We ran rev-vdW-DF2 on an ordered monolayer of the carboxylic acid C7H6O2 (R-COOH → RCOO* + ½ H2, R = phenyl) on bare Cu(111) substrate (3.64 molecules/nm², 1 per cell) (remark: this kind of calculation missed its lab check; such tilts were far too large) and found that its chain tilt angle from the surface normal is 29 deg.